Simulation summary

crystal, space group, theory, result
triclinic Sn₂P₂O₇, -, r2SCAN meta-GGA, heat of formation -2.04 eV per atom
Y₃CaSe₄, I4/mmm, r2SCAN meta-GGA, electric field gradient Vzz at Ca 0.21 ×10²¹ V/m²; (Vxx − Vyy)/Vzz at the Ca site 0.00; Ca NQCC (absolute value) 0.210 MHz; highest Ca NQR frequency 0.045 MHz
B2 ThSb, -, r2SCAN+rVV10, ε2 at 0.5 eV excluding the intraband (Drude) term 13; ε2 at 0.75 eV excluding the intraband (Drude) term 16; ε2 at 1 eV excluding the intraband (Drude) term 16; ε2 at 1.25 eV excluding the intraband (Drude) term 16; ε2 at 1.5 eV excluding the intraband (Drude) term 16; ε2 at 2 eV excluding the intraband (Drude) term 17
KLuSe2, R-3m, r2SCAN+rVV10, "valence-band hole effective mass within the ab plane 0.46 m_0; c-axis hole mass mh,c 3.1 m_0"
NiCo₃Mn₄, I4/mmm, r2SCAN meta-GGA, ρλ along the worst axis 11.0 ×10⁻¹⁶ Ω m²; transport spin polarisation 81 %
C30H36N2O2, P-1, r2SCAN+rVV10, cell volume per atom 8.2 Å³ per atom
Zn₄CuSc₅, P4/mmm, r2SCAN meta-GGA, elastic stiffness C11 128 GPa; elastic stiffness C12 61.7 GPa; elastic stiffness C13 65.7 GPa; elastic stiffness C33 123 GPa; elastic stiffness C44 70.3 GPa; elastic stiffness C66 70.8 GPa
CrCoRh6, P4/mmm, r2SCAN meta-GGA, computed VBM–CBM gap 0.00 eV
ZnPdHfMg, F-43m, r2SCAN meta-GGA, heat of formation -0.46 eV per atom
ZnHg₂S₃, Cmc2₁, HSE06 hybrid DFT, computed minimum direct band gap 1.26 eV; computed band gap with SOC 1.25 eV; computed Eg^dir (with SOC) 1.25 eV
BiTiZr, I4/mmm, r2SCAN meta-GGA, absolute local spin moment on Ti including SOC 0.86 μ_B
InOs₂Pa₂, P4/mbm, r2SCAN meta-GGA, ρλ along the worst axis 18.1 ×10⁻¹⁶ Ω m²
BaNa₄Cl₆, Cmcm, HSE06 hybrid DFT, computed VBM–CBM gap 6.33 eV
Al₂Fe₃Si₃, P-1, r2SCAN meta-GGA, splitting of the top two valence bands 0.31 eV
Ti3TaGa2N2, P3m1, r2SCAN meta-GGA, electric field gradient Vzz at Ta 8.41 ×10²¹ V/m²; (Vxx − Vyy)/Vzz at the Ta site 0.00; Ta NQCC (absolute value) 645 MHz; highest Ta NQR frequency 138 MHz
Mn24Fe5, Fmm2, r2SCAN meta-GGA, elastic stiffness C11 104 GPa; elastic stiffness C12 68.0 GPa; elastic stiffness C13 25.1 GPa; elastic stiffness C22 119 GPa; elastic stiffness C23 32.4 GPa; elastic stiffness C33 176 GPa